First-principles data

triclinic W2O3I4 [P-1, #2], Te incorporated on the I sublattice (site 3 of 3), 1 out of 16 by sX-LDA -> computed HOMO-LUMO energy gap ΔEHL 0.000 eV, maximum atom-resolved spin moment 0.607 μB
rhombohedral In4P3Sb [R3m, #160], neutral vacancy on the Sb sublattice, 32-atom simulation cell by DFT-PBEsol -> computed HOMO-LUMO energy gap ΔEHL 0.000 eV
X1-Lu2SiO5, Ga incorporated on the Si sublattice, 1 out of 4 by CAM-B3LYP -> computed HOMO-LUMO energy gap ΔEHL 5.223 eV, total magnetization of the cell 1 μB, maximum atom-resolved spin moment 0.589 μB
hexagonal WSi2 [P6222], Cd substituting for Si, 1 in 18 by r²SCAN-L -> computed HOMO-LUMO energy gap ΔEHL 0.000 eV
trigonal In5AlN5As [P3m1, #156], neutral vacancy on the In sublattice (site 4 of 5), 36-atom simulation cell by DFT-HSE06 -> computed HOMO-LUMO energy gap ΔEHL 0.000 eV
monoclinic Mg4CdZnSe6 [P2/m, #10], neutral vacancy on the Se sublattice (site 4 of 4), 24-atom simulation cell by optB86b-vdW -> computed HOMO-LUMO energy gap ΔEHL 0.000 eV
trigonal HgO [P3_221, #154], Co incorporated on the Hg sublattice, 1 out of 12 by DFT-HSE06 -> computed HOMO-LUMO energy gap ΔEHL 1.492 eV, total magnetization of the cell 3 μB, maximum atom-resolved spin moment 2.669 μB
tetragonal HgSnAs2 [I-42d, #122], In incorporated on the Sn sublattice, 1 out of 8 by DFT-HSE06 -> computed HOMO-LUMO energy gap ΔEHL 0.000 eV
Sc3GaN4 [Pmmm], Si substituting for N (site 4 of 5), 12.5% Si by PBEsol0 -> computed HOMO-LUMO energy gap ΔEHL 0.000 eV
SiGe [P-4m2], neutral Ge vacancy (next to 2 Ge and 2 Si), 64-atom cell by r²SCAN+rVV10 (remark: doubtful: the moment doesn't fit the electron count, so bands are partly filled on this k-mesh) -> computed HOMO-LUMO energy gap ΔEHL 0.000 eV
Ta3Nb5P8 [P1], neutral Ta vacancy (site 1 of 2), 32-atom cell by DFT-r2SCAN -> computed HOMO-LUMO energy gap ΔEHL 0.000 eV
Sn5Ge5Si6 [Cm], Sb substituting for Ge (site 2 of 5), 20% Sb by N12 -> computed HOMO-LUMO energy gap ΔEHL 0.000 eV
orthorhombic HgZn5S3Se3 [Pmm2, #25], neutral Hg antisite on the S site (site 3 of 3), 24-atom simulation cell by HSEsol+SOC -> computed HOMO-LUMO energy gap ΔEHL 0.156 eV
trigonal Mg2HgZn5S8 [P3m1, #156], neutral vacancy on the Zn sublattice (site 3 of 5), 64-atom simulation cell by DFT-r2SCAN -> computed HOMO-LUMO energy gap ΔEHL 0.000 eV
SbSe2, nanosheet by DFT-r2SCAN -> computed HOMO-LUMO energy gap ΔEHL 0.000 eV
Pb2Sn2SSe3 [R-3m], neutral S-on-Se antisite (next to 3 Pb and 3 Sn), 32-atom cell by rSCAN (remark: doubtful: the cells may differ in a second way, such as a distortion that only some of them made, so their differences needn't come from the stated change) -> computed HOMO-LUMO energy gap ΔEHL 0.124 eV
rhombohedral Al6C3N2 [R-3m, #166], Bi incorporated on the Al sublattice (next to 3 C), 1 out of 18 by DFT-PBEsol -> computed HOMO-LUMO energy gap ΔEHL 0.000 eV
monoclinic InAl5N5P [Cm, #8], neutral P antisite on the N site (site 4 of 5), 36-atom simulation cell by DFT-PBEsol -> computed HOMO-LUMO energy gap ΔEHL 0.000 eV
orthorhombic ScNiAlO4 [Imma, #74], neutral vacancy on the Ni sublattice, 28-atom simulation cell by DFT-HSE06 (remark: not the ground state; doubtful: the k-mesh, or the interpolation on it, may be too coarse) -> computed HOMO-LUMO energy gap ΔEHL 0.241 eV
rhombohedral Ba2BiTaO6 [R-3, #148], Co incorporated on the Ta sublattice, 1 out of 4 by DFT-r2SCAN -> computed HOMO-LUMO energy gap ΔEHL 0.000 eV
4H-ZnS, vanadium incorporated on the Zn sublattice (site 2 of 2), 1 out of 16 by DFT-HSE06 -> computed HOMO-LUMO energy gap ΔEHL 0.431 eV, total magnetization of the cell 3 μB, maximum atom-resolved spin moment 2.536 μB
In5GaTeSe5 [P3m1] by DFT (LDA) -> computed HOMO-LUMO energy gap ΔEHL 0.125 eV
rhombohedral Y8CGe3Te4 [R-3m, #166], neutral vacancy on the Te sublattice (site 1 of 2), 32-atom simulation cell by DFT-PBEsol -> computed HOMO-LUMO energy gap ΔEHL 0.000 eV
monoclinic In6P4AsSb [C2, #5], neutral vacancy on the P sublattice (site 4 of 4), 36-atom simulation cell by SCAN+rVV10 (remark: doubtful: the moment doesn't fit the electron count, so bands are partly filled on this k-mesh) -> computed HOMO-LUMO energy gap ΔEHL 0.000 eV